## monoclinic FeIBr₂ (space group C2/c, #15)
DFT (r2SCAN) results
net magnetization: 0.00 Bohr magnetons per atom

## cubic Ca₃KSiCl₃ (space group Pm-3m, #221)
HSEsol results
formation enthalpy: -1.66 eV per atom

## stannite Cu2CdSiTe4 (space group I-42m)
r2SCAN+rVV10 results
density: 5.86 g cm⁻³
energy relative to competing phases: 6 meV per atom
cohesive energy: 3.26 eV per atom
experimental value: density = 5.86 g/cm³ (stannite, 300 K, X-ray)

## orthorhombic AuKCO₃ (space group Cmmm, #65)
HSE06+D3 results
formation enthalpy: -1.25 eV per atom

## tetragonal BiOCl(001) surface
r2SCAN+rVV10 results
surface energy: 0.22 J/m^2

## monoclinic CoLiO₂ (space group C2/m, #12)
DFT (r2SCAN) results
density: 5.12 g cm⁻³
energy relative to competing phases: 39 meV per atom
cohesive energy: 4.71 eV per atom
experimental value: CoLiO2 (layered rhombohedral, R-3m): density = 5.05 g/cm³

## kyawthuite (BiSbO₄)
DD-r2SCANH with spin-orbit coupling results
minimum direct energy gap less the fundamental gap with the dielectric-dependent hybrid DD-r²SCANH: 0.09 eV

## triclinic AgCaLiC₄ (space group P1, #1)
DFT (r2SCAN) results
average volume per atom: 15.4 A^3/atom

## orthorhombic Bi₂AcO₄I (space group Pmmn, #59)
r2SCAN+rVV10 results
calculated smallest valence-to-conduction band separation at the same k-point: 3.11 eV

## orthorhombic Zn₂Tl₅F₁₃ (space group Cmmm, #65)
DFT (r2SCAN) results
calculated smallest valence-to-conduction band separation at the same k-point: 1.33 eV

## tetragonal RuSmSi (space group P4/nmm, #129)
DFT (PBE) results
density: 7.68 g cm⁻³
energy relative to competing phases: -26 meV per atom
density of states at the Fermi level: 0.79 per eV per atom

## tetragonal La₂Sb (space group I4/mmm, #139)
DFT (r2SCAN) results
site magnetic moment (max.): 0.21 μ_B
J_s: 0.10 T
spin polarization ratio at the Fermi energy (absolute value): 13 %
energy advantage of parallel spin alignment over the best alternative arrangement: 3 meV per magnetic atom

## orthorhombic PtSr₂Ge (space group Cmcm, #63)
DFT (PBE) results
formation enthalpy: -0.68 eV per atom

## tetragonal MnTiAs (space group P4/nmm, #129)
DFT (r2SCAN) results
site magnetic moment (max.): 2.49 μ_B
J_s: 0.51 T
spin polarization ratio at the Fermi energy (absolute value): 34 %
energy advantage of parallel spin alignment over the best alternative arrangement: 43 meV per magnetic atom

## rhombohedral AuNa₂H₃ (space group R-3m, #166)
DFT (r2SCAN) results
formation enthalpy: -0.25 eV per atom

## monoclinic Co₃P₄O₁₄ (space group P2₁/c, #14), element: Li
r2SCAN+U results
avg. E_bind of interstitial Li: 5.02 eV per atom
average open-circuit voltage (OCV) for Li insertion: 5.02 V
volume increase of the Li-filled structure relative to the unfilled host: 1.6 %
lithium uptake in atoms per formula unit: 0.5
decomposition energy after filling with lithium (negative if stable): 29 meV per atom